tetragonal WRhPt6 (I4/mmm)
functional: r2SCAN meta-GGA
Vzz at the W nucleus: -5.18 ×10²¹ V/m²
quadrupole asymmetry parameter for tungsten: 0.00
Vzz at the Rh nucleus: -3.36 ×10²¹ V/m²
quadrupole asymmetry parameter for rhodium: 0.00

monoclinic Sr2InSn4 (P21/m)
functional: r2SCAN meta-GGA
Vzz at the In nucleus: -7.97 ×10²¹ V/m²
quadrupole asymmetry parameter for indium: 0.97
modulus of the indium nuclear quadrupole coupling e²Qq/h: 149 MHz
highest-frequency In NQR line: 22.8 MHz